r2SCAN+rVV10//rev-vdW-DF2 run on WCl* dissociation to W* and Cl* on the Si-terminated (112) surface of tetragonal WSi2 (remark: this method puts whole depositions too far uphill) finished: reaction energy E_rxn, non-interacting separate adsorbates = 1.02 eV
RPBE//r2SCAN+rVV10 run on Ru(0001) with 4.0 Cl per nm² on its terrace, etch step *RuCl2 + *Cl → RuCl3(g) (the Ru is an adatom, and takes Cl from the terrace), 1.01 nm² cell (remark: not checked against measurements; a structure isn't fully relaxed) finished: reaction energy with the product kept adsorbed in its lowest-energy geometry found = 1.01 eV
RPBE//rev-vdW-DF2 run on loss of one H from BH2OC(CH3)(CHC(CH3)(O))* to form BHOC(CH3)(CHC(CH3)(O))* and H* on iridium (111) (remark: not checked against measurements) finished: reaction energy E_rxn, non-interacting separate adsorbates = -0.12 eV
r2SCAN+rVV10 run on a-Al2O3 (7.2 OH/nm²), reaction O-H* + MoCl5 → O-MoCl4* + HCl at a full inhibitor layer of pyrrole (bound by pyrrole + OH* → C4H4N* + H2O; 2.7 per nm²), less one molecule per cell,, 1.11 nm² of surface per supercell (remark: not checked against measurements; one patch of a glass that a learned potential made; the slab has a lower form) finished: ΔEr for forming the adsorbed products from the non-interacting reactants = -1.48 eV
optB88-vdW//rev-vdW-DF2 run on the reaction AlH(CH3)2Cl* + TaCl4* → Al(CH3)2Cl* + TaHCl4* on Al-terminated Al3Ta(110) (remark: this method puts whole depositions too far uphill; the program warned about an electronic state) finished: reaction energy E_rxn, non-interacting separate adsorbates = 0.29 eV
RPBE//rev-vdW-DF2 run on formation of 2 OH* from H2O* and O* on the Ni(111) facet (remark: not checked against measurements) finished: reaction energy E_rxn, non-interacting separate adsorbates = 0.01 eV
rev-vdW-DF2 run on the reaction AlCl* → Al* + Cl* on Al/Ir-terminated IrAl(110) (remark: this method puts whole depositions too far uphill) finished: reaction energy E_rxn, non-interacting separate adsorbates = 1.03 eV
RPBE//rev-vdW-DF2 run on step in which adsorbed RhF6 and adsorbed Al react to give adsorbed RhF5 and adsorbed AlF on Rh(111) (remark: this method puts whole depositions too far uphill) finished: reaction energy E_rxn, non-interacting separate adsorbates = -3.09 eV
HSE06-D3(BJ)//r2SCAN+rVV10 run on α-cristobalite SiO2(101) surface with 4.9 Si-H groups per nm², reaction aniline → NHPh* + H* (by N-H scission, opening one of the surface's Si-O bonds), 1.63 nm² of surface per supercell (remark: not checked against measurements) finished: ΔEr for forming the adsorbed products from the non-interacting reactants = 0.87 eV
r2SCAN+rVV10 run on Mo(110) (clean surface), reaction Ru(dmpd)2 → C14H21Ru* + H* (by C-H scission; Ru(dmpd)2 = bis(2,4-dimethylpentadienyl)ruthenium), 1.12 nm² of surface per supercell (remark: not checked against measurements) finished: ΔE_rxn (separated reactants → adsorbed products, surface annealed) = -6.17 eV
optB88-vdW//r2SCAN+rVV10 run on hydroxylated m-ZrO2(-111) surface (4.5 bridging OH/nm²), reaction [C6H6N]* + MoCl5 → Cl* + [C6H6N]MoCl4 at a full inhibitor layer of aniline (bound by aniline + OH* → C6H6N* + H2O; 2.3 per nm²), less one molecule per cell,, 1.33 nm² of surface per supercell (remark: not checked against measurements; other bonds change too) finished: net reaction energy with reactants and products at infinite separation = -0.37 eV
RPBE//r2SCAN+rVV10 run on otherwise clean pseudomorphic Si0.5Ge0.5(001)-2×1 on Si (−2.0% in-plane strain), reaction SiH2* → SiH* + H* (decomposition of an adsorbed fragment; the group's H moves to a surface Ge atom that is bonded to its site) bridging neighbouring atoms of two dimers in one row (Si and Si), slab model with a 2.36 nm² lateral cell (remark: not checked against measurements; one random arrangement of the alloy; the reference surface relaxed to a lower form) finished: net energy change on reaction, ΔE = 0.56 eV, reaction energy to the product, at the best site found = 0.12 eV
r2SCAN+rVV10 run on (001)-(2×1) surface of Si, clean away from the reaction site, reaction Al(CH3)2* → AlCH3* + CH3* (decomposition of an adsorbed fragment; the group's CH3 moves to a surface Si atom that is three or more bonds from its site, and its Al atom bonds to a surface Si atom that is two bonds from its site) at the two atoms of one dimer (Si-Al(CH3)2 and Si-CH3), slab model with a 2.36 nm² lateral cell (remark: not checked against measurements; the surface rearranged as it relaxed) finished: reaction energy to the product, at the best site found = -1.43 eV
rev-vdW-DF2//r2SCAN+rVV10 run on bare TiN(100), reaction [C5H7O2]* + Ru(PhEt)(Et-chd) → [C5H7O2]Ru(PhEt)* + Et-chd (Ru(PhEt)(Et-chd) = (1-ethyl-1,4-cyclohexadiene)(ethylbenzene)ruthenium) at a full inhibitor layer of acetylacetone (enol) (bound by Hacac → C5H7O2* + ½ H2; 3.4 per nm²), less one molecule per cell,, 1.78 nm² cell (remark: not checked against measurements; a spectator ligand has slipped on or left its metal) finished: net reaction energy with reactants and products at infinite separation = 1.78 eV
HSE06-D3(BJ)//r2SCAN+rVV10 run on β-Si3N4(0001) with 6.0 OH/nm² and 6.0 NH/nm², reaction O-H* + MoCl5 → O-MoCl4* + HCl, 1.50 nm² of surface per supercell (remark: not checked against measurements; the slab has a lower form) finished: net reaction energy with reactants and products at infinite separation = -0.63 eV
ωB97M-V//r2SCAN+rVV10 run on a-HfO2 (6.7 OH/nm²), reaction HfCl4 → HfCl3* + Cl* at a full inhibitor layer of trimethoxy(propyl)silane (bound by Si(nPr)(OMe)3 + H* → SiC5H13O2* + CH4O; 2.5 per nm²), 1.19 nm² of surface per supercell (remark: not checked against measurements; in the adsorbed product the ligand only bridges to the surface; one patch of a glass that a learned potential made) finished: ΔEr for forming the adsorbed products from the non-interacting reactants = -1.65 eV